Calculated properties

antiperovskite Mg3BiN, temperature: 600, bands: hse06, carriers: holes, doping: 19; AMSET without the carriers' screening of phonons (r2SCAN's bands fitted to HSE06's, with spin-orbit coupling); Seebeck coefficient with 10¹⁹ holes per cm³ at 600 K by AMSET 268 μV/K; peak power factor with holes at 600 K by AMSET 11.6 μW/(cm K²); peak power factor with holes at 600 K by AMSET along the best axis 11.6 μW/(cm K²); ratio of the best axis's peak power factor with holes at 600 K by AMSET to the worst axis's at that doping 1.0; peak figure of merit with holes at 600 K for an assumed lattice 0.50
MoZn2 (P63/mmc); r2SCAN; net magnetic moment 0.00 μB/atom
SiP2S (Pmmn, no. 59); rev-vdW-DF2; density 2.36 g/cm³; energy above competing phases 82 meV/atom
AgBiO2 (Aem2, no. 39); optB86b-vdW; density 8.74 g/cm³; energy above competing phases 41 meV/atom
SrZn2P2 (P-3m1, no. 164); r2SCAN; net magnetic moment 0.00 μB/atom
Ti3O4 (Pnma, no. 62); r2SCAN+U; formation energy -2.95 eV/atom
claudetite (As2O3) (P21/c); r2SCAN+D4; net magnetic moment 0.00 μB/atom
Pb2FeRuO6 (I4mm, no. 107), (110) facet; r2SCAN; ionization energy 4.96 eV